Computed values

- bare Mo(110), W atom (bonded to O and 4 Cl, and to 4 Mo of the surface) of intact adsorbed WOCl4, coverage 0.89 per nm²: r²SCAN ΔSCF on r²SCAN+rVV10 geometries (remark: not checked against measurements; partly dissociated, with a bond stretched by over 18%; at best metastable, as a reacted form is lower; less sure for a transition metal in a compound) core-level W 4f7/2 binding-energy shift (relative to W bonded to O and 4 Cl in gaseous WOCl4, after adding the adsorbate-free surface's work function) -6.49 eV, initial-state part of the W 4f7/2 shift (relative to W bonded to O and 4 Cl in gaseous WOCl4, after adding the adsorbate-free surface's work function) -3.15 eV, final-state (screening) part of the W 4f7/2 shift (relative to W bonded to O and 4 Cl in gaseous WOCl4, after adding the adsorbate-free surface's work function) -3.34 eV
- amorphous InGaZnO4 with 6.9 OH groups/nm², W atom (in F4W; bonded to 4 F, and to 2 O of the surface) of the adsorbed product of the step O-H* + O-WF5* → (O)2WF4* + HF (earlier: WF6 binds at O-H and loses F as HF), surface coverage 0.86 nm⁻²: r²SCAN ΔSCF on r²SCAN+rVV10 geometries (remark: not checked against measurements; one small patch, and a learned potential made the glass; the surface is metastable, as it has a lower form; the product may have lower forms; less sure, as electrons probably drifted into a level that the hole pulls down; less sure for a transition metal in a compound) core-level W 4f7/2 binding-energy shift (relative to W bonded to 6 F in gaseous WF6) -4.14 eV, final-state (screening) part of the W 4f7/2 shift (relative to W bonded to 6 F in gaseous WF6) -1.86 eV
- pristine TiN(100), W atom (in C10H24N3W; bonded to 3 N, and to N of the surface) of the adsorbed product of the step W(NtBu)2(NMe2)2 → W(NtBu)2(NMe2)* + NMe2*, surface coverage 0.86 nm⁻²: RPBE ΔSCF on r²SCAN+rVV10 geometries (remark: not checked against measurements; the product may have lower forms; less sure for a transition metal in a compound) core-level W 4f7/2 binding-energy shift (relative to W bonded to 4 N in gaseous W(NtBu)2(NMe2)2, after adding the adsorbate-free surface's work function) -2.81 eV